{"formula": "chalcopyrite ZnGeSb₂(101) surface", "sg": "I4̄2d", "xc": "DFT-PBEsol", "surface formation energy [J/m²]": 0.61}